DFT results

[r²SCAN+rVV10] Br8Cs6Pb [R-3]: electron density of states mass = 8.5 m_e, effective density of conduction states at 300 K = 6.2e+20 per cm³, distance to the next conduction band = 0.01 eV, hole mass = 12 m_e, hole density of states mass = 9.3 m_e, effective density of valence states at 300 K = 7.1e+20 per cm³
[r2SCAN meta-GGA] Ir2La3Sn7 [Cmmm]: mean interband ε2 from 800 to 2500 nm = 27
[HSE06 hybrid DFT] O7P2Pt [P-1]: calculated least direct gap = 3.44 eV, calculated band gap with spin-orbit coupling = 3.42 eV, calculated least direct gap with spin-orbit coupling = 3.52 eV
[r2SCAN meta-GGA] MoRh5Pt6 [Immm]: mean Bader charge (Mo) = 1.26 e, mean Bader charge (Rh) = 0.11 e, mean Bader charge (Pt) = -0.30 e
[r²SCAN+U] O24P6Sn2Ti3V [R3]: electrons per atom (filled shells, Ti 3d) = 1.9, band centre from the valence band top (filled shells, Ti 3d) = -5.63 eV, electrons per atom (filled shells, Sn 5s) = 1.8, band centre from the valence band top (filled shells, Sn 5s) = -5.27 eV, electrons per atom (filled shells, Sn 5p) = 0.9, band centre from the valence band top (filled shells, Sn 5p) = -5.27 eV
[r2SCAN meta-GGA] As8HfO18 [C2/c]: mean Bader basin volume (Hf) = 9.7 Å³, mean Bader basin volume (As) = 12.0 Å³, mean Bader basin volume (O) = 14.6 Å³
[r2SCAN meta-GGA] NdRuSi3 [I4mm]: interband ε2 (3 eV) = 14, interband ε2 (5 eV) = 11
[r2SCAN meta-GGA] CrRu5V4 [P4/mmm]: volume = 13.6 Å³ per atom
[r2SCAN meta-GGA] HfPdPtZn [I-4m2]: formation energy = -0.85 eV per atom
[r2SCAN meta-GGA] Ca2Rh3Al9 [Cmcm]: unscreened plasma energy of free electrons = 3.42 eV, least unscreened plasma energy over polarisations = 2.41 eV, lowest plasmon = 16.16 eV, sunlight absorbed by an opaque piece = 46 %, daylight through a 10 nm film = 31 %, width of hyperbolic range = 0.00 eV
[r2SCAN meta-GGA] Al5BiCa5 [P-6m2]: states at Fermi level with spin-orbit coupling = 0.13 per eV per atom
[r2SCAN meta-GGA] Y3TaPt12 [P4/mmm]: volume = 16.8 Å³ per atom
[GW (G0W0@r²SCAN)] BBaO5P [P3221]: calculated least direct gap = 8.92 eV, quasiparticle weight at valence top = 0.81, quasiparticle weight at conduction bottom = 0.87, calculated band gap with spin-orbit coupling = 8.93 eV, calculated least direct gap with spin-orbit coupling = 8.93 eV
[r2SCAN meta-GGA] FeGa3Ge2La3 [P-62m]: volume = 22.4 Å³ per atom
[r2SCAN meta-GGA] Ag7Zn [Fm-3m]: reflectance (450 nm) = 70 %, reflectance (550 nm) = 92 %, reflectance (633 nm) = 93 %, reflectance (650 nm) = 94 %
[r2SCAN meta-GGA] AlCaSn [Pnma], Mössbauer signal from 119Sn nuclei: isomer shift against CaSnO3 or SnO2 (Sn) = 1.88 mm/s, quadrupole splitting (Sn) = -0.88 mm/s, field gradient Vzz (Sn) = 10.1 ×10²¹ V/m², field gradient's asymmetry (Sn) = 0.55
[r2SCAN meta-GGA] B2Ru5Sc2Ta [P4/mbm]: states at Fermi level with spin-orbit coupling = 0.60 per eV per atom, cohesive energy with spin-orbit coupling = 6.48 eV/atom
[r²SCAN+rVV10] C17H13N3O [P-1]: volume = 9.6 Å³ per atom
[r²SCAN+rVV10] C15H12Br2O [Cc]: bulk modulus = 11 GPa
[r2SCAN meta-GGA] CaWON2 [P1]: energy above hull = 44 meV/atom, cohesive energy = 6.02 eV/atom, density = 6.83 g/cm³, formation energy with spin-orbit coupling = -1.513 eV/atom
[r2SCAN meta-GGA] Sc4Sn3 [I-43d]: states at the Fermi level per eV per atom of its element (Sc 3d) = 0.28, states at the Fermi level per eV per atom of its element (Sn 5s) = 0.001, states at the Fermi level per eV per atom of its element (Sn 5p) = 0.011
[r2SCAN meta-GGA] Cr8Ta3V [P3m1]: permittivity at 633 nm (ε1) = 11, permittivity at 633 nm (ε2) = 40
[r2SCAN meta-GGA] ordered ZrGe0.25Si0.75 [Pm]: resistivity times mean free path along worst axis = 39.4 ×10⁻¹⁶ Ω m²
[r2SCAN meta-GGA] MoCrFe [R-3m]: site moments (Fe) = 2.33 μB
[r2SCAN meta-GGA] C15 Mn2U: elastic constant (C11) = 156 GPa, elastic constant (C12) = 24.3 GPa, elastic constant (C44) = 66.4 GPa
[r2SCAN meta-GGA] Al5PdY3 [P-62m]: states at the Fermi level per eV per atom of its element (Y 4d) = 0.48, states at the Fermi level per eV per atom of its element (Pd 4d) = 0.11, states at the Fermi level per eV per atom of its element (Al 3p) = 0.17
[r²SCAN shifted to the HSE06 gap] LiCu(SO4)F [C2/c]: refractive index at 589 nm (at 56° from c) = 1.58, refractive index at 589 nm (at 29° from a) = 1.66, refractive index at 589 nm (along b) = 1.75
[r2SCAN meta-GGA] C2Mn4SiZn [P-6m2]: absorption of a small sphere in water (400 to 700 nm) = 13 μm²/μm³, absorption of a small sphere in water (700 to 1350 nm) = 4.9 μm²/μm³
[r2SCAN meta-GGA] HfZn8 [I4/mmm]: unscreened plasma energy of free electrons = 5.45 eV, least unscreened plasma energy over polarisations = 5.21 eV, lowest plasmon = 13.49 eV, plasmonic quality −ε1/ε2 at 633 nm = 0.21, sunlight absorbed by an opaque piece = 33 %, daylight through a 10 nm film = 13 %
[r2SCAN meta-GGA] Al5Mo [P6322]: plasma frequency = 3.82 eV, rms Fermi velocity = 7.29 ×10⁵ m/s, resistivity times mean free path = 25.4 ×10⁻¹⁶ Ω m², lowest plasma frequency = 3.73 eV, highest plasma frequency = 3.86 eV, resistivity times mean free path along best axis = 24.3 ×10⁻¹⁶ Ω m²
[r²SCAN+rVV10] GeKRbSe3 [P-1]: energy above hull = 0.0 meV/atom, cohesive energy = 3.34 eV/atom, density = 3.73 g/cm³
[r2SCAN meta-GGA] Bi4Pd15Sb [P4/mmm]: reflectance (450 nm) = 64 %, reflectance (550 nm) = 65 %, reflectance (633 nm) = 66 %, reflectance (650 nm) = 66 %